First-principles data

At the r2SCAN+rVV10 level, t-phase (P42/nmc) Hf<sub>0.5</sub>Zr<sub>0.5</sub>O<sub>2</sub> with La dopants on 6.25% of cation sites and both compensating (1.56%) and uncompensated (1.56%) vacancies on the O sublattice (stress-free, one quasi-random Hf15Zr15La2O62 cell) (remark: the tetragonal cell is distorted, and is tetragonal only on average) shows a volume per cation site of 33.93 Å^3.
At the r2SCAN+rVV10 level, wurtzite AlN alloyed with Gd at 33.3% of the cation sites ((0001) film at +3% biaxial strain, one quasi-random Al32Gd16N48 cell) shows a volume per cation site of 26.20 Å^3, a c/a of 1.473, a mean wurtzite u value of 0.4031 and an average in-plane normal stress, (σ<sub>1</sub> + σ<sub>2</sub>)/2, tension positive of 7.1 GPa.
According to r2SCAN+rVV10, layered hexagonal (held flat) AlN with B on 8.33% of the cation sites, with the dopants filling whole columns along c (stress-free, Al44B4N48 cell) has a volume per cation site of 18.82 Å^3 and a c/a of 1.304.
According to r2SCAN+rVV10, polar o-ZrO<sub>2</sub> co-doped with cation-site Nb (6.25%) and anion-site N (3.12%) (stress-free, one quasi-random Zr30Nb2O62N2 cell) has a volume per cation site of 33.80 Å^3 and a mean polar shift of the anions from ideal fluorite positions of 0.282 Å.
At the r2SCAN+rVV10 level, polar orthorhombic (Pca21) HfO2 with Cd on 6.25% of the cation sites and compensating vacancies on 3.12% of the O sites (stress-free, one quasi-random Hf30Cd2O62 cell, lowest unconstrained path found for polarization reversal in 32 formula units) shows a transition-state volume per cation of 33.16 Å^3 and a calculated E<sub>gap</sub> (at the transition state) of 3.6 eV.
At the r2SCAN+rVV10 level, GaN (wurtzite, P6_3mc) ((0001) film at +3% biaxial strain) shows a volume per cation site of 23.64 Å^3, a c/a of 1.559, a mean wurtzite u value of 0.3837 and an average in-plane normal stress, (σ<sub>1</sub> + σ<sub>2</sub>)/2, tension positive of 12.1 GPa.
At the r2SCAN+rVV10 level, Al-doped antipolar orthorhombic Pbca ZrO<sub>2</sub> with 6.25% Al on the cation sites and 1.56% charge-compensating O vacancies on the O sites (clamped to the polar phase's (111) plane at -3% biaxial strain, in its own lowest orientation, one quasi-random Zr30Al2O63 cell) shows a volume per cation site of 32.45 Å^3 and an average in-plane normal stress, (σ<sub>1</sub> + σ<sub>2</sub>)/2, tension positive of -9.6 GPa.
At the r2SCAN+rVV10 level, rock salt AlN with Zn on 12.5% of the cation sites and Zr on 12.5% of the cation sites (stress-free, one quasi-random Al36Zn6Zr6N48 cell) shows a volume per cation site of 18.13 Å^3.
According to r2SCAN+rVV10, ZrO<sub>2</sub> in the tetragonal P42/nmc structure with Al replacing 18.8% of the cations, charge-balanced by vacancies on 4.69% of the O sites (stress-free, one quasi-random Zr26Al6O61 cell) (remark: the tetragonal cell is distorted, and is tetragonal only on average) has a volume per cation site of 32.78 Å^3.
According to r2SCAN+rVV10, polar orthorhombic (Pca21) HfO2 with Ca on 3.12% of the cation sites and compensating vacancies on 1.56% of the O sites ((001) film at +2% biaxial strain, one quasi-random Hf31CaO63 cell) has a volume per cation site of 34.23 Å^3, a mean polar shift of the anions from ideal fluorite positions of 0.256 Å and an average in-plane normal stress, (σ<sub>1</sub> + σ<sub>2</sub>)/2, tension positive of 8.4 GPa.
At the r2SCAN+rVV10 level, Mg-doped antipolar orthorhombic Pbca Hf<sub>0.5</sub>Zr<sub>0.5</sub>O<sub>2</sub> with 3.12% Mg on the cation sites and 1.56% charge-compensating O vacancies on the O sites (clamped to the polar phase's (111) plane at -3% biaxial strain, in its own lowest orientation, one quasi-random Zr16Hf15MgO63 cell) shows a volume per cation site of 32.27 Å^3 and an average in-plane normal stress, (σ<sub>1</sub> + σ<sub>2</sub>)/2, tension positive of -11.7 GPa.
According to r2SCAN+rVV10, wurtzite GaN alloyed with Y at 41.7% of the cation sites (stress-free, one quasi-random Ga28Y20N48 cell) has a volume per cation site of 27.57 Å^3, a c/a of 1.538 and a mean wurtzite u value of 0.3935.